At the DD-PBE0 on HSE06 geometries level, Ti on B's site in BN [F-43m] (charge -1, spin 1, about Td symmetry, nucleus: B with 4 N at 1.53 to 1.57 Å, 5.13 Å from the atom with the most spin, mean of 12 alike) shows an isotropic ¹¹B hyperfine coupling constant of 0.25 MHz, an A_dip(¹¹B) (A∥ = A_iso + 2A_dip) of 0.15 MHz, a ¹¹B nuclear quadrupole coupling eQV_zz/h of -0.26 MHz and a Voronoi spin population of the atom of 0.001 electrons.